When CuAuMnGeSe4 in I-4 is calculated with HSE (remark: doubtful: the cell and its end members may not have kept one structure), the excess enthalpy over a mechanical mixture of I-42m Cu2MnGeSe4 and I-42m Au2MnGeSe4 is -0.800 meV per atom.